Simulation summary

lithium zinc orthophosphate (space group I-4, #82), (1 0 0) facet, 11.8 Å slab by DFT (PBEsol) -> VBM depth below vacuum 7.73 eV
Hg2ZnTe3 (space group Cc, #9), (0 1 0) facet, 13.5 Å slab by DFT (PBEsol) -> VBM depth below vacuum 4.91 eV
InGaAsSb (space group P2221), (110) surface, 8.6 Å film by DFT (r2SCAN) -> VBM depth below vacuum 4.94 eV
Rh2O3(II)-type gallium sesquioxide, (0 1 0) facet, 10.0 Å slab by r²SCAN+D3(BJ)-ATM -> VBM depth below vacuum 6.94 eV
CsCNSe (space group Pnma), (010) surface, 6.3 Å film by EV93 -> VBM depth below vacuum 4.90 eV
Pb3Sn3SeTe5 (space group P2/m, #10), (1 1 0) facet, 7.7 Å slab by DFT (r2SCAN) -> VBM depth below vacuum 4.90 eV
B7N4P3 (space group Cm), sheet, 1 layer by rVV10 -> VBM depth below vacuum 4.42 eV
MgZnSi2O6 (space group C2/c, #15), (1 1 0) facet, 12.9 Å slab by DFT (PBEsol) -> VBM depth below vacuum 6.99 eV
BaBe2N2 (space group I4/mcm), (101) surface, 7.0 Å film by TASK -> VBM depth below vacuum 2.87 eV
ScAgSe2 (space group P2_12_12_1, #19), (0 0 1) facet, 13.1 Å slab by hybrid DFT (HSE06) -> VBM depth below vacuum 6.38 eV
Lu2ZrO5 (space group Cmcm, #63), (1 1 0) facet, 7.6 Å slab by TASK -> VBM depth below vacuum 5.53 eV
Ca4ZnO5 (space group I4, #79), (1 0 0) facet, 11.0 Å slab by MS1 -> VBM depth below vacuum 4.03 eV
alpha-lithium azide, (0 1 0) facet, 9.9 Å slab by r²SCAN+rVV10 -> VBM depth below vacuum 6.06 eV
corundum-type divanadium trioxide (space group R-3c, #167), (11-20) facet, 4.8 Å slab by hybrid DFT (HSE06) -> VBM depth below vacuum 4.55 eV
hexagonal La2O3 (space group P-3m1), (10-11) surface, 11.8 Å film by hybrid DFT (HSE06) -> VBM depth below vacuum 2.83 eV
PbSnSe2 (space group P4/nmm, #129), (1 0 0) facet, 4.4 Å slab by MS0 -> VBM depth below vacuum 4.82 eV